Simulation summary

Crystal, Theory, Remark, Common logarithm of an upper bound on the high-pressure-limit reaction probability per collision at 100 °C, Common logarithm of an upper bound on the high-pressure-limit reaction probability per collision at 200 °C, Common logarithm of an upper bound on the high-pressure-limit reaction probability per collision at 300 °C, Common logarithm of an upper bound on the high-pressure-limit reaction probability per collision at 400 °C
gas-phase ligand-exchange reaction CoCl₂ + Zn(C₂H₅)₂ → Co(C₂H₅)Cl + Zn(C₂H₅)Cl, collision-limit rate theory on ωB97M-V//ωB97X-D3(BJ), "not checked against measurements; no saddle was found, and the real rate may be far lower; the pair may be trapped as a complex", -0.3, -0.2, -0.1, -0.1
gas-phase reaction HfF₄ + CH₃CH₂OH → Hf(CH₃CH₂O)F₃ + HF, collision-limit rate theory on ωB97M-V//ωB97X-D3(BJ), "this method missed its lab check on rates; no saddle was found, and the real rate may be far lower", -3.8, -3.0, -2.6, -2.2
gas-phase reaction MoH₂Cl₂ + H₂ → MoH₃Cl + HCl, collision-limit rate theory on ωB97M-V//ωB97X-D3(BJ), "this method missed its lab check on rates; no saddle was found, and the real rate may be far lower", -18.9, -14.8, -12.2, -10.4
the gas-phase ligand exchange Sc(CH3)2Br + Al(CH3)3 → Sc(CH3)3 + Al(CH3)2Br, collision-limit rate theory on ωB97M-V//ωB97X-D3(BJ), "not checked against measurements; no saddle was found, and the real rate may be far lower; the pair may be trapped as a complex", -8.8, -6.8, -5.4, -4.5
gas-phase ligand-exchange reaction TiH₃Cl + AlH₃ → TiH₄ + AlH₂Cl, collision-limit rate theory on ωB97M-V//ωB97X-D3(BJ), "not checked against measurements; no saddle was found, and the real rate may be far lower; the pair may be trapped as a complex", -6.6, -5.3, -4.4, -3.7
gas-phase ligand-exchange reaction ScBr₃ + In(CH₃)₃ → Sc(CH₃)Br₂ + In(CH₃)₂Br, collision-limit rate theory on ωB97M-V//ωB97X-D3(BJ), "not checked against measurements; no saddle was found, and the real rate may be far lower; the pair may be trapped as a complex", -4.1, -3.1, -2.4, -1.9
gas-phase ligand exchange Zr(N(CH3)2)4 + Zn(C2H5)2 → Zr(N(CH3)2)3(C2H5) + Zn(N(CH3)2)(C2H5), collision-limit rate theory on ωB97M-V//ωB97X-D3(BJ), "not checked against measurements; no saddle was found, and the real rate may be far lower", -9.2, -7.1, -5.7, -4.7